At the DFT (PBEsol) level, RuSi2 (Fm-3m) (remark: without LO-TO splitting) shows a highest zone-center phonon of 265 cm⁻¹.